Simulation summary

4H-silicon carbide, (Cl_C + P_Si) complex, 4H polytype, charge -1, spin 1/2, on the hexagonal site of C and the quasi-cubic site of Si, about C1 symmetry, nucleus: P with 3 C at 1.80 to 1.81 Å and 3 Si at 2.47 to 2.48 Å, part of the defect, 4.19 Å from the atom with the most spin; r²SCAN on HSE06 geometries; spin density integrated over the atom's Voronoi cell: 0.004 electrons
monoclinic HfO2 (P21/c), La on Hf's site next to Nb on Hf's site, charge -1, spin 1/2, about C1 symmetry, nucleus: Hf with 7 O at 2.04 to 2.25 Å, 3.51 Å from the atom with the most spin; r²SCAN on HSE06 geometries; spin density integrated over the atom's Voronoi cell: 0.002 electrons